Computed values

Task: estimate the one-shot HSE06 on r2SCAN+rVV10 orbitals and geometries result for a free-standing (001) film of 8 cation layers cut from monoclinic (P21/c) HfO2 (with 2 H2O taken up on each face per 26 Å² cell) (remark: not checked against measurements; sensitive to the arrangement of H; the k-mesh can miss a band edge).
Answer: electron affinity (from the bulk band edge, mean of both faces) 1.27 eV